Computed values

CaY2O4 in Fd-3m
functional: r2SCAN meta-GGA
atomic volume: 15.8 Å³ per atom